Simulation summary

Q: What does RPBE-D3//r2SCAN+rVV10 give for Al(NMe2)3 adsorbed on Si(111), with one H on each top Si atom (associative (non-dissociative) adsorption at 0.87 nm⁻²) (remark: not checked against measurements; counts from the monomer, though the vapour can be largely dimers)?
A: The adsorption energy (negative if bound) is -0.60 eV.